formula  symmetry  method  net moment [μB per atom]
Co2BaSi2  I4/mmm  r2SCAN meta-GGA  0.00